Task: estimate the PBE0-D3(BJ)//ωB97X-D3(BJ) result for the product complex of the gas-phase ligand exchange Ni(CH2CHCH2)Cp + Si2H6 → NiHCp + CH2CHCH2SiH2SiH3 (singlet) (remark: not checked against measurements).
Answer: enthalpy at 298 K relative to the separated reactants -43.2 kJ/mol

Q: What does HSE06 give for Cd on Al's site in wurtzite AlN [P63mc] (net spin 2 μB at charge +1 and 1 μB at charge 0) (remark: such values missed their lab check)?
A: The emission width at 0 K (electron capture at charge +1) is 0.43 eV.

Q: What does r²SCAN give for an O atom (bonded to 2 In and 1 Zn at 1.98 to 2.21 Å) in a-InGaZnO (In:Ga:Zn = 3:1:2) (defect-free quenched configuration #1) (remark: such values missed their lab check; a learned potential made the glass)?
A: The quadrupole coupling C_Q of ¹⁷O is 3.75 MHz and the field-gradient asymmetry η is 0.58.

Q: What does DD-r2SCAN give for Pt(i) in hexagonal GaN (M_tot = 1 μ_B at q = +1, M_tot = 0 μ_B at q = 0) (remark: such values missed their lab check)?
A: The emission width at 0 K (electron capture at charge +1) is 0.40 eV and the emission width at 0 K (hole capture at charge 0) is 0.33 eV.

Q: What does HSE06 on r2SCAN geometries give for an O atom (bonded to 1 In and 2 Ga at 1.85 to 2.12 Å) in amorphous In-Ga oxide (In:Ga = 1:2) (defect-free, quenched sample 1) (remark: such values missed their lab check; a learned potential made the glass)?
A: The quadrupole coupling C_Q of ¹⁷O is 4.69 MHz.

Task: estimate the ωB97M-V//ωB97X-D3(BJ) result for the gas-phase ion-pair formation e⁻ + Mo(PhEt)(CO) → Mo(PhEt)⁻ + CO⁺ + e⁻ (PhEt: ethylbenzene) (remark: not checked against measurements).
Answer: thermochemical threshold energy at 0 K 15.68 eV

Task: estimate the r²SCAN result for B on Si's site next to interstitial H in alpha-quartz SiO2 [P3221] (net spin 1 μB at charge -1 and 0 μB at charge -2) (remark: one charge is never the lowest (negative U); it has rearranged away from the named sites; the pair isn't bound at some charges; such values missed their lab check).
Answer: relaxation energy (charge -1, from the geometry of charge -2) 2.41 eV and relaxation energy (charge -2, from the geometry of charge -1) 2.71 eV

Q: What does r2SCAN+rVV10 give for the etch step HBr(g) → Br (on 3 In) + H (on 1 O) (HBr splitting its H-Br bond, starting over In and O) on fluorinated bixbyite In2O3(111) slab with a bridging F surface density of 3.4 nm⁻² (1.78 nm² surface cell) (remark: charges from the smooth valence density)?
A: The total Bader charge of the atoms that came from the gas (with the products adsorbed) is 0.08 e.

Q: What does r2SCAN+rVV10 give for a free-standing (001) film of 7 cation layers cut from monoclinic (P21/c) HfO2 (bare) (remark: not checked against measurements)?
A: The surface energy (mean of both faces) is 2.04 J/m2, the energy relative to the bulk monoclinic (P21/c) phase is 479.1 meV per cation and the magnitude of the difference between its faces' vacuum levels is 0.02 eV.

Q: What does r2SCAN-D4/SMD//B3LYP-D4 give for aqueous Zr–N bond cleavage by H2O in ZrF3-NHZr(OH)3 (oxidized Zr nitride surface cluster) (microsolvated by 3 additional waters, hydrolysis in pure water) (remark: this method missed its lab check; the metal has fewer neighbors than in many solids, so may react far more easily than its film; the metal may hold too few waters; ωB97M-V's barriers on metals are below measured ones; forms with a further bridge, which can be much lower, were left out)?
A: The Gibbs energy barrier at 25 °C (largest rise from the reactants or any minimum reached first) is 69.3 kJ/mol and the log10 of the Eyring rate per bond in s⁻¹ (25 °C, in pure water) is 0.7.

Q: What does harmonic transition-state theory on optB88-vdW//rev-vdW-DF2 give for the reaction COH* → OH* + C* on Si-terminated NbSi2(10-12) (remark: the same calculation in rev-vdW-DF2 missed its lab check on barriers)?
A: The log10 of the forward rate constant in s⁻¹ (200 °C) is 6.8, the log10 of the forward rate constant in s⁻¹ (300 °C) is 7.8, the log10 of the forward rate constant in s⁻¹ (400 °C) is 8.6 and the log10 of the backward rate constant in s⁻¹ (300 °C, per site at unit coverages) is -4.0.

Task: estimate the PBE0-D3(BJ)/SMD//B3LYP-D4 result for the aqueous cleavage of the Hf-O bond of Hf(OH)3-OAl(OH)2(H2O) (a cluster model of doped or mixed HfO2) by HF with H3O⁺ (3 additional explicit water molecules, 1 M preassociated etchant, incoming ligand binds to the metal first) (remark: this method missed its lab check; includes the metal's uptake of water; the metal may hold too few waters; forms with a further bridge, which can be much lower, were left out).
Answer: Gibbs energy of the reactant complex relative to the separated reactants (25 °C) -94.1 kJ/mol, Gibbs energy of the first transition state relative to the separated reactants (Hf-F forms, 25 °C) -49.6 kJ/mol, Gibbs energy of the intermediate relative to the separated reactants (with the bond whole and a new group other than water on the metal, 25 °C) -132.0 kJ/mol, Gibbs energy of the second transition state relative to the separated reactants (Hf-O breaks, 25 °C) -91.9 kJ/mol and Gibbs energy of the product complex relative to the separated reactants (25 °C) -125.7 kJ/mol

Q: What does vdW-DF2 give for butanal adsorbed on bare W(110) (coverage 0.88 per nm², intact) (remark: the same calculation in r2SCAN+rVV10 missed its lab check)?
A: The adsorption energy (negative if bound) is -1.61 eV.

Task: estimate the ωB97M-V/C-PCM//B3LYP-D4 result for Si-O bond breaking by OH⁻(aq) in SiO2 modeled as a Si(OH)3-OSi(OH)3 cluster (3 added explicit waters, c(etchant) = 1 mol/L, associative path instead of the lowest path located) (remark: this method missed its lab check).
Answer: Gibbs energy barrier at 25 °C (largest rise from the reactants or any minimum reached first) 58.2 kJ/mol

Q: What does r2SCAN ΔSCF on r2SCAN+rVV10 geometries give for a surface Co atom (bonded to 2 H and 9 Co; 0.1 Å above the adsorbate-free surface's top heavy atom; one of 2 alike) beside reacted H2 (split into 2 × H (on Co)) on bare Co(0001) slab (surface coverage 1.19 nm⁻²) (remark: its calibration, in a metal, may not carry over; other products may be lower; about the mean of a spin-split line)?
A: The core-level Co 2p3/2 binding energy (from the Fermi level, calibrated to one measured line) is 778.32 eV.

Task: estimate the HSE06 result for wurtzite AlN doped with Ca on 18.8% of cation sites and charge-compensated by vacancies on 6.25% of the N sites (zero stress, one Al39Ca9N45 special quasirandom structure (SQS), single-domain) (remark: not checked against measurements).
Answer: elastic constant C11 270 GPa, elastic constant C12 121 GPa, elastic constant C13 95 GPa, elastic constant C33 220 GPa and elastic constant C44 89 GPa

Q: What does r2SCAN-D4/SMD//B3LYP-D4 with no outer waters give for the aqueous conversion of [SrF(H2O)7]⁺ (distorted square antiprismatic, singlet) to [SrF(H2O)6]⁺ (pentagonal bipyramidal, singlet) (H₂O(l) used to balance the equation) (remark: not checked against measurements)?
A: The standard Gibbs energy change at 25 °C is 14.9 kJ/mol.

Task: estimate the r2SCAN+rVV10 result for the reaction MoO2Br2 → MoOBr2* + O* on Ru(0001) (clean surface) (1.01 nm² supercell) (remark: not checked against measurements; a structure isn't fully relaxed; other bonds change too).
Answer: reaction energy (from the separated reactants to the adsorbed products, with the surface annealed) -4.02 eV

Task: estimate the rev-vdW-DF2 result for the reaction Mo((CH3)3CN)2(N(CH3)2)2* → Mo(CH3C(CH2)(CH3)N)((CH3)3CN)(N(CH3)2)2* + H* on Mo(110) (remark: this method missed its lab check).
Answer: activation barrier from the adsorbed reactant 0.76 eV and energy of the transition state relative to the gas-phase reactant -3.92 eV

Task: estimate the r²SCAN result for the 90 O atoms in amorphous In-Ga-Zn oxide (In:Ga:Zn = 5:1:6) (defect-free, quenched sample 1) (remark: such values missed their lab check; a learned potential made the glass).
Answer: mean size of the quadrupole coupling C_Q of ¹⁷O (over all) 2.89 MHz, mean size of the quadrupole coupling C_Q of ¹⁷O (over the 17 bonded to 3 metals) 3.97 MHz and mean size of the quadrupole coupling C_Q of ¹⁷O (over the 72 bonded to 4 metals) 2.66 MHz

Task: estimate the DD-RSH-CAM result for Er(La) in hexagonal La2O3.
Answer: distance from the Er atom to its nearest neighbour, O (charge +2) 2.17 Å, displacement of the Er atom from the lattice site (charge +2) 0.34 Å, distance from the Er atom to its nearest neighbour, O (charge 0) 2.23 Å, displacement of the Er atom from the lattice site (charge 0) 0.11 Å, distance from the Er atom to its nearest neighbour, O (charge -1) 2.21 Å and displacement of the Er atom from the lattice site (charge -1) 0.10 Å

Task: estimate the rev-vdW-DF2 on r2SCAN+rVV10 geometries result for the reaction B-N + NH3 → B-NH2 + H-N of one molecule with one B-N bond in non-crystalline sp² BN (at the bond giving the lowest saddle point located) (remark: barely checked against measurements; the glass is a bond-switching model; probably about 0.2 eV too low, to judge by coupled cluster on molecules).
Answer: activation barrier (from the molecule's lowest state beside the bond) 0.14 eV

Q: What does PBEsol on r2SCAN+rVV10 geometries give for Sc/Sb co-substituted anatase TiO2 with 2 Sc and 2 Sb on the Ti sublattice per 8 f.u. (relaxed to zero stress, lowest-energy configuration sampled, SG P2221, axes as in ideal anatase, a ≤ b) (remark: not checked against measurements)?
A: The mean Born effective charge of Sc along a is 4.34 e, the mean Born effective charge of Sc along b is 4.34 e, the mean Born effective charge of Sc along c is 3.94 e, the mean Born effective charge of Ti along a is 5.41 e, the mean Born effective charge of Ti along b is 5.41 e and the mean Born effective charge of Ti along c is 5.33 e.

Q: What does TASK give for V_C near the interface of SiO2 on the polar faces of 4H-SiC (0.6 Å into 4H-SiC from interface 2 (C face, (000-1), 4H-SiC/SiO2), site bonded to 4 Si) (remark: one site in one model; the same calculation in HSE06 missed its lab check)?
A: The transition level above valence band of 4H-SiC (0/-1) is 2.76 eV and the transition level above valence band of 4H-SiC (-1/-2) is 2.85 eV.

Task: estimate the r²SCAN result for Pt(Ni) in Ni2Si [Pnma, orthorhombic] (Ni (4c), 1NN: Si, 2.29 Å) (remark: not checked against measurements).
Answer: formation energy relative to that of Pt's most stable site (extreme Ni-rich limit, where a native defect costs no energy) 0.07 eV, formation energy relative to that of Pt's most stable site (extreme Si-rich limit, where a native defect costs no energy) 0.07 eV and formation energy relative to that of Pt's most stable site (chemical potentials midway between their two extremes) 0.07 eV

Task: estimate the HISS result for a-InGaZnO4 containing one V_O (168-atom supercell, sample 6, EF at the CBM, referenced to ½O2) (remark: a learned potential made the glass; not checked against measurements).
Answer: formation energy at the most stable site (charge +2) 3.22 eV and formation energy at the most stable site (charge 0) 3.13 eV

Q: What does r2SCAN + harmonic transition-state theory give for a Si dangling bond (backed by three Si, a centre of the Pb family) near the interface of SiO2 on Si(001) (model 2) (1.2 Å into the Si from interface 2, total charge 0, reaction: Si-H + HF → Si-F + H2) (remark: one path at one site in one model; only H's modes are counted; no tunnelling; not checked against measurements)?
A: The kinetic isotope effect on the forward rate, hydrogen over deuterium (at 125 °C) is 2.6 and the kinetic isotope effect on the forward rate, hydrogen over deuterium (at 400 °C) is 1.9.

Q: What does harmonic transition-state theory on RPBE//rev-vdW-DF2 give for the reaction Mo((CH3)3CN)(N(CH3)2)* → Mo((CH3)3CN)* + N(CH3)2* on Si-terminated Mo5Si3(110) (remark: the barrier may be too low, as DFT didn't follow the whole path)?
A: The log10 of the backward rate constant in s⁻¹ (300 °C, per site at unit coverages) is 5.6.

Q: What does HSE06-D3(BJ)//r2SCAN+rVV10 give for the reaction LaCl* + F* + HCl(g) → LaCl2* + HF(g) at a top La atom (originally bonded to 9 F) on LaF3(0001) (1.33 nm² cell) (remark: not checked against measurements)?
A: The reaction energy of the ligand's uptake is -0.28 eV.

Q: What does optB88-vdW//rev-vdW-DF2 give for the reaction Hf(NH3)Cl4* → Hf(NH2)Cl4* + H* on Hf/N-terminated HfN(100) (remark: this method puts whole depositions too far uphill; the program warned about an electronic state)?
A: The reaction energy (each species adsorbed separately) is -0.68 eV.

Q: What does r2SCAN with a full core hole give for an O atom (neighbours Ga at 1.84 Å (which has 4 O), Ga at 1.87 Å (5 O), Zn at 2.02 Å (4 O)) in amorphous In-Ga-Zn oxide (In:Ga:Zn = 1:1:2) (defect-free, quenched sample 4, 1 eV broadening, energy scale calibrated to ZnO's measured peak) (remark: not checked against measurements; a learned potential made the glass)?
A: The peak cross-section of the O K-edge absorption (1st of 3 peaks) is 1.32 Mb, the peak cross-section of the O K-edge absorption (2nd of 3 peaks) is 0.73 Mb and the peak cross-section of the O K-edge absorption (3rd of 3 peaks) is 0.54 Mb.

Task: estimate the r²SCAN result for an O atom (bonded to 1 In and 3 Zn; 3.25 Å from the defect) at interstitial H (charge -1; as a hydroxyl; nearest metals Ga at 2.4 Å, Zn at 2.4 Å, Zn at 2.6 Å, Zn at 2.7 Å and Zn at 2.9 Å) in a-InGaZnO (In:Ga:Zn = 2:1:2) (remark: not checked against measurements; a learned potential made the glass; metals trap two of the electrons, and in HSE06 such forms are almost never as stable as charge +1; includes a lasting rearrangement of the glass; without the cell's charged background, about 0.2 eV higher per unit of positive charge; with the core hole its sign may differ).
Answer: initial-state O 1s binding-energy shift (relative to its element's mean in the defect-free film) 0.21 eV and initial-state O 1s binding-energy shift (relative to the same atom without the defect) -0.23 eV